PBEsol gives a neutral vacancy on the Se sublattice (VSe) in BiSeCl [Pnma] (24-atom simulation cell) an average outward movement of the atoms coordinating the defect site of -0.164 Å and a maximum atomic displacement in the host lattice of 0.385 Å. PBEsol gives a neutral vacancy on the In sublattice (VIn) in ordered In0.25Ga0.75P [R3m] (32-atom simulation cell) an average outward movement of the atoms coordinating the defect site of -0.325 Å and a maximum atomic displacement in the host lattice of 0.411 Å. r²SCAN gives neutral antisite Cd on the Te sublattice (CdTe) in zinc-blende CdTe (32-atom simulation cell) an average outward movement of the atoms coordinating the defect site of 0.005 Å and a maximum atomic displacement in the host lattice of 0.012 Å. PBE gives a neutral vacancy on the C sublattice (v_C) (site 2 of 4) in VSi3C4 [P3m1] (32-atom simulation cell) an average outward movement of the atoms coordinating the defect site of -0.090 Å and a maximum atomic displacement in the host lattice of 0.317 Å. PBE gives a neutral vacancy on the Cl sublattice (VCl) in RbNiCl3 [P63/mmc] (30-atom simulation cell) an average outward movement of the atoms coordinating the defect site of 0.114 Å and a maximum atomic displacement in the host lattice of 0.145 Å. LDA gives a neutral vacancy on the As sublattice (VAs) in Ga3P2As [I-4m2] (30-atom simulation cell) an average outward movement of the atoms coordinating the defect site of -0.366 Å and a maximum atomic displacement in the host lattice of 0.434 Å. PBE gives a neutral Sb vacancy in zinc-blende InSb [F-43m] (32-atom cell) an average outward movement of the atoms coordinating the defect site of -0.095 Å and a maximum atomic displacement in the host lattice of 0.717 Å. PBEsol predicts that a neutral In vacancy (next to 3 As and 1 P) in In2GaPAs2 [Cm] (36-atom cell) has an average outward movement of the atoms coordinating the defect site of -0.333 Å and a maximum atomic displacement in the host lattice of 0.410 Å.